DFT results

| Formula | Space group | Theory | Result |
|---|---|---|---|
| Mn5FeCo6 | Cmmm | r²SCAN+DMFT at 600 K with a fixed double counting, paramagnetic | DMFT gap in the paramagnetic phase 0.0 eV; maximum DMFT instantaneous local moment √⟨m_z²⟩ 3.40 μB; maximum persistent local magnetic moment along one axis in the paramagnetic state (DMFT) 3.14 μB |
| Ti6C5 | C2/m | PBEsol+DMFT at 600 K with a fixed double counting, paramagnetic | DMFT gap in the paramagnetic phase 0.0 eV; effective mass enhancement from dynamical mean-field theory 1.11; DMFT Sommerfeld coefficient Cel/T per formula unit 7.9 mJ/(mol K²); maximum DMFT instantaneous local moment √⟨m_z²⟩ 1.51 μB; maximum persistent local magnetic moment along one axis in the paramagnetic state (DMFT) 0.06 μB |